Calculated properties

According to r²SCAN with HSE06 band edges + a polaron self-interaction correction, a Sc-on-B substitution in cubic BN has a zero phonon line (electron capture at charge +1) of 5.62 eV, a relaxation energy (electron capture at charge +1) of 0.61 eV, a mean phonon energy (electron capture at charge +1) of 124 meV, a lower bound on the Huang Rhys factor (electron capture at charge +1) of 4.9, a classical barrier to nonradiative capture (electron capture at charge +1) of 10.34 eV and an emission width at 300 K (electron capture at charge +1) of 0.65 eV.